First-principles data

formula  space group  method  result
LiTl2TaS4  C2  r²SCAN+rVV10  Tl 6s orbital occupancy per atom 1.9; barycentre of the filled part of the Tl 6s band referenced to the valence band edge Ev -4.01 eV; Tl 6p orbital occupancy per atom 0.9; Ta 5d orbital occupancy per atom 3.6; S 3p orbital occupancy per atom 4.6; barycentre of the filled part of the S 3p band referenced to the valence band edge Ev -2.13 eV
C16H20CuN4O6  P-1  r²SCAN+rVV10  C 2p orbital occupancy per atom 2.7; barycentre of the filled part of the C 2p band referenced to the valence band edge Ev -5.38 eV; O 2p orbital occupancy per atom 4.8; barycentre of the filled part of the O 2p band referenced to the valence band edge Ev -3.86 eV
Am₂SnS₅  #55  r2SCAN  V/N 21.4 Å³ per atom
Fe₂IrSi  #71  r2SCAN  perceptual lightness L* 76; CIE 1976 a* coordinate 1; CIELAB b* (+ yellow, − blue) 2; C*ab 2